Crystal	Symmetry	Method	Energy of formation [eV/atom]
Sc3Co7Ni5	Fm-3m	r2SCAN	-0.19